| Crystal | Space group | Case | Functional | Remark | Highest optical phonon frequency at Γ [cm-1] |
|---|---|---|---|---|---|
| LaHgSbO | No. 129 | - | LDA | without LO-TO splitting | 372 |
| Hf3TiN3 | No. 160 | - | GGA-PBEsol | without LO-TO splitting | 583 |
| Cd6S5Se | R3m | - | Stillinger-Weber (force field) | without LO-TO splitting | 379 |
| Pd2AuCu3 | No. 123 | - | EAM (force field) | without LO-TO splitting | 208 |
| HfZrSiP | R3m | - | PET-OMat-S (machine-learned potential) | without LO-TO splitting | 362 |
| CsZnInBr2Cl4 | No. 5 | - | r²SCAN | without LO-TO splitting | 271 |
| cubic zirconium trialuminide | - | at 6 GPa | LDA | without LO-TO splitting | 360 |
| Ag7Sn | No. 225 | - | MACE-MPA-0 (machine-learned potential) | without LO-TO splitting | 136 |
| Zr2Ge | No. 140 | - | LDA | without LO-TO splitting | 268 |
| L12 TiPt3 | No. 221 | +2% uniaxial strain along [111] | HSE | without LO-TO splitting | 181 |
| MgZnPt2O6 | No. 146 | - | r²SCAN | without LO-TO splitting | 643 |
| Ag2Cu3Al2 | No. 12 | -3% uniaxial strain along [001] | r²SCAN | without LO-TO splitting | 279 |
| Cs2HfCl6 | Fm-3m | - | HSE | without LO-TO splitting | 325 |
| La4O | Pm-3m | - | LDA | without LO-TO splitting | 288 |
| FrK2F3 | P-3m1 | -1.2% uniaxial strain along [0001] | r²SCAN | without LO-TO splitting | 270 |
| Pb5Se4Te | No. 166 | +2% biaxial strain in the (0001) plane, other dimensions held | GFN1-xTB (tight binding) | without LO-TO splitting | 183 |
| HfCr2 | No. 227 | - | HISS | without LO-TO splitting | 320 |
| Ru2W3CN4 | No. 156 | - | PET-OMat-S (machine-learned potential) | without LO-TO splitting | 704 |
| Pd3In | No. 221 | -0.8% uniaxial strain along [110] | WC | without LO-TO splitting | 206 |
| NiCuTe | No. 216 | at 20 GPa | GGA-PBEsol | without LO-TO splitting | 288 |
| Cu2HgSiSeTe3 | No. 8 | - | GGA-PBEsol | without LO-TO splitting | 365 |
| MgNbCu4 | No. 216 | - | optPBE-vdW | without LO-TO splitting | 320 |
| Mg2CdHgSe4 | No. 82 | - | r²SCAN | without LO-TO splitting | 290 |
| PdAu2Zn2 | No. 166 | at 4.5 GPa | HSE | without LO-TO splitting | 187 |